1. orthorhombic MnTe (Cmc21): PBEsol unit cell dimension a 4.378 Å, cell length b 7.371 Å, cell length c 7.186 Å, calculated density 5.228 g/cc, mean NN distance 2.653 Å, minimum first-shell distance around Te 2.653 Å [lab value: MnTe (hexagonal, P63/mmc): density 6 g/cm³ (298 K)]
2. triclinic Pd2In (P-1): r2SCAN unit cell dimension a 4.132 Å, cell length b 4.803 Å, cell length c 5.669 Å, calculated density 11.00 g/cc, mean NN distance 2.757 Å, average distance d_avg from Pd to the 12 nearest atoms 2.860 Å
3. monoclinic Ga2PSb (Cm): r2SCAN unit cell dimension a 13.53 Å, cell length b 4.092 Å, cell length c 7.103 Å, calculated density 5.012 g/cc, mean NN distance 2.436 Å, interaxial angle β in the conventional cell 100.0 deg
4. C2F4 (P21/c), at 2 GPa: HSE06+D3 unit cell dimension a 4.339 Å, cell length b 5.866 Å, cell length c 6.096 Å, calculated density 2.436 g/cc, mean NN distance 1.315 Å, minimum first-shell distance around F 1.316 Å
5. orthorhombic MoPt3 (Pmmn), under biaxial strain of +1.6% in the (100) plane: r2SCAN unit cell dimension a 4.509 Å, cell length b 5.569 Å, cell length c 4.933 Å, calculated density 18.27 g/cc, mean NN distance 2.736 Å, minimum first-shell distance around Pt 2.715 Å
6. tetragonal Ba2Sr2Mg4Si3Ge (I4mm): r2SCAN unit cell dimension a 6.506 Å, cell length c 15.47 Å, calculated density 3.571 g/cc, mean NN distance 3.004 Å
7. monoclinic GeSi3 (Cc): r2SCAN unit cell dimension a 9.493 Å, cell length b 6.718 Å, cell length c 6.718 Å, calculated density 3.437 g/cc, mean NN distance 2.343 Å, interaxial angle β in the conventional cell 135.0 deg
8. hexagonal MgZnO2 (P-6m2): r2SCAN unit cell dimension a 3.472 Å, cell length c 4.276 Å, calculated density 4.527 g/cc, mean NN distance 2.004 Å, minimum first-shell distance around Mg 2.004 Å, distance from magnesium to the furthest atom in its first coordination sphere 2.138 Å